First-principles data

Calculations on ScO2 in C2/m (-1.5% uniaxial strain along [100]) with HSE06 hybrid DFT (remark: without LO-TO splitting) yield a highest phonon wavenumber at q = 0 (without LO–TO splitting) of 1049 cm-1. Calculations on Ag1 Al3 Ti2 in R-3m with HSE06 hybrid DFT (remark: without LO-TO splitting) yield a highest phonon wavenumber at q = 0 (without LO–TO splitting) of 509 cm-1. Calculations on Br1 Ca3 Cl2 Sb1 in P4/mmm with r2SCAN meta-GGA (remark: without LO-TO splitting) yield a highest phonon wavenumber at q = 0 (without LO–TO splitting) of 264 cm-1. Calculations on LuInS2 in R3m (on the lattice of LuInSe2) with PET-OMAD-S (machine-learned potential) (remark: without LO-TO splitting) yield a highest phonon wavenumber at q = 0 (without LO–TO splitting) of 244 cm-1. With r²SCAN+rVV10, we obtain for Ba2MnO2Cl2 in I4/mmm (on the lattice of Sr2MnO2Cl2) (remark: without LO-TO splitting) a highest phonon wavenumber at q = 0 (without LO–TO splitting) of 477 cm-1. With r2SCAN meta-GGA, we obtain for Zn3MoN4 in Pmn21 (-3% biaxial strain in the (001) plane, other dimensions held) (remark: without LO-TO splitting) a highest phonon wavenumber at q = 0 (without LO–TO splitting) of 882 cm-1. Calculations on PdAl in P213 (+1% biaxial strain in the (001) plane) with PET-MAD-S 1.6 (machine-learned potential) (remark: without LO-TO splitting) yield a highest phonon wavenumber at q = 0 (without LO–TO splitting) of 318 cm-1. Calculations on Sr4 Zn1 in Pm-3m with DFT (PBEsol) (remark: without LO-TO splitting) yield a highest phonon wavenumber at q = 0 (without LO–TO splitting) of 156 cm-1. With r2SCAN meta-GGA, we obtain for cubic Cs2TiI6 (remark: without LO-TO splitting) a highest phonon wavenumber at q = 0 (without LO–TO splitting) of 198 cm-1. With r2SCAN meta-GGA, we obtain for HfTiMoCu in P4mm (on the lattice of HfTiMoPd) (remark: without LO-TO splitting) a highest phonon wavenumber at q = 0 (without LO–TO splitting) of 255 cm-1. Calculations on Ga1 Si1 Ti1 in Cmcm (+2.4% (001) biaxial strain) with SevenNet-0 (machine-learned potential) (remark: without LO-TO splitting) yield a highest phonon wavenumber at q = 0 (without LO–TO splitting) of 332 cm-1. Calculations on F2 O1 S1 in P1 with optPBE-vdW (remark: without LO-TO splitting) yield a highest phonon wavenumber at q = 0 (without LO–TO splitting) of 1216 cm-1.